Calculated properties

compound; system; method; vacuum work function [eV]
Zr6PdSe2; (10-10)-oriented slab, ca. 13 Å thick, in the ordered crystal's own setting, outermost Zr sites occupied by Hf; r2SCAN; 3.7